Task: estimate the constrained RPA (on r2SCAN's bands without spin) result for TiIBr2 in C2/m (bands: r2scan).
Answer: Hubbard parameter U of the frontier d bands in the constrained random-phase approximation 3.3 eV, cRPA Hund's coupling J for the frontier d bands 0.39 eV, frontier d-band interaction-to-bandwidth ratio U/W (cRPA) 4.97 and ratio of the intersite electron-transfer energy cost to the hopping-induced orbital broadening 2.85

Task: estimate the constrained RPA (on r2SCAN's bands without spin) result for tetragonal Br5Cs6F7V2 in P4/mmm, #123 (bands: r2scan).
Answer: Hubbard parameter U of the frontier d bands in the constrained random-phase approximation 7.2 eV, cRPA Hund's coupling J for the frontier d bands 0.54 eV, frontier d-band interaction-to-bandwidth ratio U/W (cRPA) 5.88 and ratio of the intersite electron-transfer energy cost to the hopping-induced orbital broadening 5.38

Task: estimate the constrained RPA (on PBEsol's bands without spin) result for rhombohedral AlCrLi2O4 in R-3m, #166.
Answer: Hubbard parameter U of the frontier d bands in the constrained random-phase approximation 4.1 eV, cRPA Hund's coupling J for the frontier d bands 0.46 eV, frontier d-band interaction-to-bandwidth ratio U/W (cRPA) 2.13 and ratio of the intersite electron-transfer energy cost to the hopping-induced orbital broadening 2.31

Task: estimate the constrained RPA (on PBEsol's bands without spin) result for monoclinic copper hydroxide fluoride in P21/c, #14.
Answer: Hubbard parameter U of the frontier d bands in the constrained random-phase approximation 2.9 eV, frontier d-band interaction-to-bandwidth ratio U/W (cRPA) 2.96 and ratio of the intersite electron-transfer energy cost to the hopping-induced orbital broadening 2.80

Q: What does constrained RPA (on r2SCAN's bands without spin) give for orthorhombic terbium chromite in Pnma, #62 (bands: r2scan)?
A: The Hubbard parameter U of the frontier d bands in the constrained random-phase approximation is 3.5 eV, the cRPA Hund's coupling J for the frontier d bands is 0.45 eV, the frontier d-band interaction-to-bandwidth ratio U/W (cRPA) is 2.13 and the ratio of the intersite electron-transfer energy cost to the hopping-induced orbital broadening is 3.11.

Q: What does constrained RPA (on r2SCAN's bands without spin) give for orthorhombic Cl4CuMo in Cmcm, #63 (bands: r2scan)?
A: The Hubbard parameter U of the frontier d bands in the constrained random-phase approximation is 2.2 eV, the cRPA Hund's coupling J for the frontier d bands is 0.27 eV, the frontier d-band interaction-to-bandwidth ratio U/W (cRPA) is 1.43 and the ratio of the intersite electron-transfer energy cost to the hopping-induced orbital broadening is 2.36.

Q: What does constrained RPA (on PBEsol's bands without spin) give for CsVCl3 in P63/mmc?
A: The Hubbard parameter U of the frontier d bands in the constrained random-phase approximation is 4.3 eV, the cRPA Hund's coupling J for the frontier d bands is 0.40 eV, the frontier d-band interaction-to-bandwidth ratio U/W (cRPA) is 1.40 and the ratio of the intersite electron-transfer energy cost to the hopping-induced orbital broadening is 5.41.

Q: What does constrained RPA (on PBEsol's bands without spin) give for rhombohedral F6LiRu in R-3, #148?
A: The Hubbard parameter U of the frontier d bands in the constrained random-phase approximation is 5.0 eV, the cRPA Hund's coupling J for the frontier d bands is 0.27 eV, the frontier d-band interaction-to-bandwidth ratio U/W (cRPA) is 12.41 and the ratio of the intersite electron-transfer energy cost to the hopping-induced orbital broadening is 14.97.

Task: estimate the constrained RPA (on r2SCAN's bands without spin) result for LiMnSi2O6 in Cmce (bands: r2scan).
Answer: Hubbard parameter U of the frontier d bands in the constrained random-phase approximation 5.2 eV, cRPA Hund's coupling J for the frontier d bands 0.47 eV, frontier d-band interaction-to-bandwidth ratio U/W (cRPA) 4.12 and ratio of the intersite electron-transfer energy cost to the hopping-induced orbital broadening 14.47

Q: What does constrained RPA (on r2SCAN's bands without spin) give for tetragonal BeCu2O3 in I-4m2, #119 (bands: r2scan)?
A: The Hubbard parameter U of the frontier d bands in the constrained random-phase approximation is 3.3 eV, the frontier d-band interaction-to-bandwidth ratio U/W (cRPA) is 2.27 and the ratio of the intersite electron-transfer energy cost to the hopping-induced orbital broadening is 1.99.

Q: What does constrained RPA (on PBEsol's bands without spin) give for cubic nickel diiodide in Fd-3m, #227?
A: The Hubbard parameter U of the frontier d bands in the constrained random-phase approximation is 1.5 eV, the cRPA Hund's coupling J for the frontier d bands is 0.27 eV, the frontier d-band interaction-to-bandwidth ratio U/W (cRPA) is 1.56 and the ratio of the intersite electron-transfer energy cost to the hopping-induced orbital broadening is 1.89.

Q: What does constrained RPA (on r2SCAN's bands without spin) give for tetragonal AgF6K2Zn in I4/m, #87 (bands: r2scan)?
A: The Hubbard parameter U of the frontier d bands in the constrained random-phase approximation is 3.0 eV, the frontier d-band interaction-to-bandwidth ratio U/W (cRPA) is 5.39 and the ratio of the intersite electron-transfer energy cost to the hopping-induced orbital broadening is 5.49.

Q: What does constrained RPA (on r2SCAN's bands without spin) give for O3-NaCrO2 in R-3m (bands: r2scan)?
A: The Hubbard parameter U of the frontier d bands in the constrained random-phase approximation is 4.4 eV, the cRPA Hund's coupling J for the frontier d bands is 0.50 eV, the frontier d-band interaction-to-bandwidth ratio U/W (cRPA) is 3.19 and the ratio of the intersite electron-transfer energy cost to the hopping-induced orbital broadening is 3.35.

Q: What does constrained RPA (on PBEsol's bands without spin) give for CaNiO6Si2 clinopyroxene?
A: The Hubbard parameter U of the frontier d bands in the constrained random-phase approximation is 4.1 eV, the cRPA Hund's coupling J for the frontier d bands is 0.57 eV, the frontier d-band interaction-to-bandwidth ratio U/W (cRPA) is 8.20 and the ratio of the intersite electron-transfer energy cost to the hopping-induced orbital broadening is 9.30.

Task: estimate the constrained RPA (on r2SCAN's bands without spin) result for Ruddlesden-Popper Fe2O6Sr3 (bands: r2scan).
Answer: Hubbard parameter U of the frontier d bands in the constrained random-phase approximation 4.0 eV, cRPA Hund's coupling J for the frontier d bands 0.41 eV, frontier d-band interaction-to-bandwidth ratio U/W (cRPA) 0.81 and ratio of the intersite electron-transfer energy cost to the hopping-induced orbital broadening 2.91

Q: What does constrained RPA (on r2SCAN's bands without spin) give for K2CuF4 in Cmce (bands: r2scan)?
A: The Hubbard parameter U of the frontier d bands in the constrained random-phase approximation is 3.2 eV, the frontier d-band interaction-to-bandwidth ratio U/W (cRPA) is 7.21 and the ratio of the intersite electron-transfer energy cost to the hopping-induced orbital broadening is 7.69.

Task: estimate the constrained RPA (on PBEsol's bands without spin) result for monoclinic AgO8P2Sr2 in C2/m, #12.
Answer: Hubbard parameter U of the frontier d bands in the constrained random-phase approximation 2.9 eV, frontier d-band interaction-to-bandwidth ratio U/W (cRPA) 3.67 and ratio of the intersite electron-transfer energy cost to the hopping-induced orbital broadening 3.14

Q: What does constrained RPA (on PBEsol's bands without spin) give for monoclinic copper(II) pyrovanadate in C2/m, #12?
A: The Hubbard parameter U of the frontier d bands in the constrained random-phase approximation is 2.3 eV, the frontier d-band interaction-to-bandwidth ratio U/W (cRPA) is 2.53 and the ratio of the intersite electron-transfer energy cost to the hopping-induced orbital broadening is 2.09.

Task: estimate the constrained RPA (on r2SCAN's bands without spin) result for hexagonal Br3CsV in P63/mmc, #194 (bands: r2scan).
Answer: Hubbard parameter U of the frontier d bands in the constrained random-phase approximation 4.2 eV, cRPA Hund's coupling J for the frontier d bands 0.43 eV, frontier d-band interaction-to-bandwidth ratio U/W (cRPA) 1.93 and ratio of the intersite electron-transfer energy cost to the hopping-induced orbital broadening 3.73

Task: estimate the constrained RPA (on PBEsol's bands without spin) result for cubic cesium manganese trichloride in Pm-3m, #221.
Answer: Hubbard parameter U of the frontier d bands in the constrained random-phase approximation 4.7 eV, cRPA Hund's coupling J for the frontier d bands 0.49 eV, frontier d-band interaction-to-bandwidth ratio U/W (cRPA) 2.13 and ratio of the intersite electron-transfer energy cost to the hopping-induced orbital broadening 4.17

Task: estimate the constrained RPA (on r2SCAN's bands without spin) result for orthorhombic CCuFKO3 in Pmc21, #26 (bands: r2scan).
Answer: Hubbard parameter U of the frontier d bands in the constrained random-phase approximation 2.9 eV, frontier d-band interaction-to-bandwidth ratio U/W (cRPA) 1.72 and ratio of the intersite electron-transfer energy cost to the hopping-induced orbital broadening 1.70

Q: What does constrained RPA (on PBEsol's bands without spin) give for monoclinic BrClCu in Cm, #8?
A: The Hubbard parameter U of the frontier d bands in the constrained random-phase approximation is 2.5 eV, the frontier d-band interaction-to-bandwidth ratio U/W (cRPA) is 2.75 and the ratio of the intersite electron-transfer energy cost to the hopping-induced orbital broadening is 2.75.

Q: What does constrained RPA (on r2SCAN's bands without spin) give for monoclinic vanadyl hydroxide in C2/c, #15 (bands: r2scan)?
A: The Hubbard parameter U of the frontier d bands in the constrained random-phase approximation is 4.8 eV, the cRPA Hund's coupling J for the frontier d bands is 0.44 eV, the frontier d-band interaction-to-bandwidth ratio U/W (cRPA) is 2.18 and the ratio of the intersite electron-transfer energy cost to the hopping-induced orbital broadening is 3.97.

Task: estimate the constrained RPA (on PBEsol's bands without spin) result for cubic F3FeNe in Pm-3m, #221.
Answer: Hubbard parameter U of the frontier d bands in the constrained random-phase approximation 5.7 eV, cRPA Hund's coupling J for the frontier d bands 0.53 eV, frontier d-band interaction-to-bandwidth ratio U/W (cRPA) 1.69 and ratio of the intersite electron-transfer energy cost to the hopping-induced orbital broadening 3.03